First-principles data

amorphous InGaZnO4 capped with amorphous SiO2 (model no. 2), Si atom (bonded to 3 O at 1.59 to 1.64 Å and 1 F at 1.62 Å; bonded to the added F; 0.5 Å into the amorphous SiO2 from the interface) at an O vacancy with added H and F (charge +2; 0.9 Å into the amorphous InGaZnO4 from the interface) in a stack by r2SCAN ΔSCF on HSE06 geometries (remark: atoms' shifts narrowly missed their lab check; one small model of the interface; the frozen core made Si's shifts 12% too large in test molecules) -> core-level Si 2p binding-energy shift (relative to the same atom without the defect) 1.66 eV
model of the nitrided SiO2–4H-SiC(11-20) interface, Si atom (bonded to 4 O at 1.60 to 1.64 Å; 6.0 Å from the defect's centre; 3.5 Å into the amorphous SiO2 from the interface) at interstitial H (charge +1; 0.1 Å into the amorphous SiO2 from the interface) in a stack by r2SCAN ΔSCF on HSE06 geometries (remark: atoms' shifts narrowly missed their lab check; one small model of the interface; the frozen core made Si's shifts 12% too large in test molecules; includes this model's interface dipole) -> core-level Si 2p binding-energy shift (relative to the mean line inside the 4H-SiC without the defect) 3.33 eV
HfO2/SiO2 on a (001)-oriented silicon substrate, Si atom (bonded to 4 O at 1.61 to 1.64 Å; bonded to the added O; 2.6 Å into the amorphous SiO2 from the Si/SiO2 interface at the channel's upper face) at interstitial O (charge 0; 1.4 Å into the amorphous SiO2 from the Si/SiO2 interface at the channel's upper face) in a stack by HSE06 ΔSCF (remark: atoms' shifts narrowly missed their lab check; one small model of the interface; atoms move off their sites; the frozen core made Si's shifts 12% too large in test molecules) -> core-level Si 2p binding-energy shift (relative to the same atom without the defect) -0.08 eV
SiO2 on the polar faces of GaN, Si atom (bonded to 3 O at 1.58 to 1.79 Å and 1 N at 1.74 Å; 1.9 Å from the defect's centre; 1.0 Å into the amorphous SiO2 from the interface at the N face (000-1) of GaN) at an O vacancy (charge +2; 2.7 Å into the amorphous SiO2 from the interface at the N face (000-1) of GaN) in a stack by r2SCAN ΔSCF on HSE06 geometries (remark: atoms' shifts narrowly missed their lab check; one small model of the interface; the frozen core made Si's shifts 12% too large in test molecules) -> core-level Si 2p binding-energy shift (relative to the mean line inside the amorphous SiO2 without the defect) 1.42 eV
amorphous HfO2 on amorphous SiO2, Si atom (bonded to 1 H at 1.49 Å and 3 O at 1.60 to 1.63 Å; bonded to the added H; 1.3 Å into the amorphous SiO2 from the interface) at an O vacancy with added H (charge +1; at the interface) in a stack by PBEsol ΔSCF on HSE06 geometries (remark: atoms' shifts narrowly missed their lab check; one small model of the interface; the frozen core made Si's shifts 12% too large in test molecules) -> core-level Si 2p binding-energy shift (relative to the mean line inside the amorphous SiO2 without the defect) 0.26 eV, initial-state part of the Si 2p shift (relative to the mean line inside the amorphous SiO2 without the defect) 0.61 eV, final-state (screening) part of the Si 2p shift (relative to the mean line inside the amorphous SiO2 without the defect) -0.35 eV